{"compound": "V10Ru", "space_group": "C2/m, #12", "system": "(001) biaxial strain, ε = -2%", "method": "PET-OMat-S (machine-learned potential)", "volume per atom [A^3/atom]": 13.3}
{"compound": "Ag2ZnGa2S5", "space_group": "Cm, #8", "system": "(001) biaxial strain, ε = -1%", "method": "DFT (r2SCAN)", "hole effective mass (harmonic mean over directions) [mₑ]": 0.812, "E_strain [meV atom⁻¹]": 1.199, "average in-plane stress (σ_xx + σ_yy)/2 (tensile > 0) [GPa]": -0.889}
{"compound": "BaVAs2O8", "space_group": "C2/m, #12", "system": "external pressure of 15 GPa", "method": "DFT (r2SCAN)", "cell parameter a [Å]": 7.519, "lattice constant b [Å]": 5.348, "unit-cell parameter c [Å]": 7.219, "density [g cm⁻³]": 5.418, "average nearest-neighbor distance [Å]": 1.772, "distance from oxygen to the closest atom in its first coordination shell [Å]": 1.655}
{"compound": "LaY4LuO9", "space_group": "Cm, #8", "method": "TASK", "electron effective mass [mₑ]": 1.10}
{"compound": "Pb3In2O5Se", "space_group": "P4/mmm", "method": "SevenNet-0 (machine-learned potential)", "remark": "doubtful: the cell is unstable against strain in DFT", "C11 [GPa]": 116.3, "C12 [GPa]": 114.3, "C13 [GPa]": 67.13, "C33 [GPa]": 80.24, "C44 [GPa]": -12.46}
{"compound": "TiTaPt2AlCu3", "space_group": "Pmm2, #25", "system": "(001) biaxial strain, ε = -3%", "method": "DFT-PBEsol", "volume per atom [A^3/atom]": 13.8}
{"compound": "UCuP2", "space_group": "I4/mmm", "system": "+4.5% biaxial strain in the (001) plane", "method": "HSE12s", "computed electronic band gap [eV]": 0.00}
{"compound": "CaZn2O3", "space_group": "Immm", "system": "on the lattice of SrZn2O3", "method": "DFT-PBEsol", "bulk modulus K [GPa]": 102}